According to PET-OMat-S (machine-learned potential), SrLi2Se2 (#164) has a bulk elastic modulus of 37 GPa.

According to r²SCAN+D3(BJ), Sn3Zr2S7Se3 (#156) has a bulk elastic modulus of 35 GPa.

At the SevenNet-l3i5 (machine-learned potential) level, V4GeTe8 (#216) shows a bulk elastic modulus of 44 GPa.

According to HSE06, MgRb4P2 (#166) has a bulk elastic modulus of 15 GPa.

At the PET-OMat-S (machine-learned potential) level, AuTa8 (#139) shows a bulk elastic modulus of 193 GPa.

At the PBEsol level, Zr2Cu2GeSiAs2 (P-4m2) shows a bulk elastic modulus of 136 GPa.

According to MACE-MPA-0 (machine-learned potential), SnCdCu2SSe3 (#8) has a bulk elastic modulus of 52 GPa.

At the PBEsol level, Sc6Ga2C (Fm-3m) shows a bulk elastic modulus of 81 GPa.

At the PBEsol level, Lu4CS3 (#139) shows a bulk elastic modulus of 112 GPa.

According to HSE06, ScZnGaAl (Pmmm) has a bulk elastic modulus of 86 GPa.

According to HSE06, Ga2Cu4Zr3 (#189) has a bulk elastic modulus of 127 GPa.

According to PBEsol, ZnK2Cs2As2 (#166) has a bulk elastic modulus of 14 GPa.

At the HSE06 level, Al2Co3W (#123) shows a bulk elastic modulus of 244 GPa.

At the PBEsol level, ordered Ta0.75Nb0.25W (#123) shows a bulk elastic modulus of 260 GPa.

According to PBEsol, MoHfGe4 (#12) has a bulk elastic modulus of 145 GPa.

At the PBEsol level, Sr3BaAsSe2I (#6) shows a bulk elastic modulus of 38 GPa.